{"formula": "reaction MoCp2* → Mo(Cp)* + (Cp)* on Mo/N-terminated β-Mo2N(001)", "xc": "harmonic transition-state theory on RPBE//rev-vdW-DF2", "remark": "an adsorbate's ring lies on the surface, and has nearly left its metal", "log10(k_1/s⁻¹), forward step, T = 200 °C": 8.2, "log10(k_1/s⁻¹), forward step, T = 300 °C": 9.3, "log10(k_1/s⁻¹), forward step, T = 400 °C": 10.1}